Task: estimate the scalar-relativistic r2SCAN result for a two-atom system of uncharged Na and Zr in free space (most stable electronic state found).
Answer: ΔE from the lowest to the next-lowest electronic configuration found at R = 0.5 Å 0.09 eV, ΔE from the lowest to the next-lowest electronic configuration found at R = 0.7 Å 0.40 eV, ΔE from the lowest to the next-lowest electronic configuration found at R = 0.8 Å 0.39 eV, ΔE from the lowest to the next-lowest electronic configuration found at R = 0.9 Å 0.95 eV, ΔE from the lowest to the next-lowest electronic configuration found at R = 1 Å 0.93 eV and ΔE from the lowest to the next-lowest electronic configuration found at R = 1.1 Å 0.30 eV

Task: estimate the scalar-relativistic r2SCAN result for a two-atom system of uncharged Se and Lu in free space (most stable electronic state found).
Answer: ΔE from the lowest to the next-lowest electronic configuration found at R = 1.4 Å 0.35 eV and ΔE from the lowest to the next-lowest electronic configuration found at R = 1.5 Å 0.92 eV

Task: estimate the scalar-relativistic r2SCAN result for a two-atom system of uncharged Nb and Ta in free space (most stable electronic state found).
Answer: ΔE from the lowest to the next-lowest electronic configuration found at R = 0.35 Å 0.01 eV, ΔE from the lowest to the next-lowest electronic configuration found at R = 0.4 Å 0.16 eV, ΔE from the lowest to the next-lowest electronic configuration found at R = 1.5 Å 0.52 eV, ΔE from the lowest to the next-lowest electronic configuration found at R = 1.6 Å 0.17 eV, ΔE from the lowest to the next-lowest electronic configuration found at R = 1.8 Å 0.17 eV and ΔE from the lowest to the next-lowest electronic configuration found at R = 2 Å 0.40 eV